Calculated properties

When KMn2Cr3Te8 (space group C2/m, no. 12) is calculated with r2SCAN+rVV10, the volume is 27.1 Å³/atom.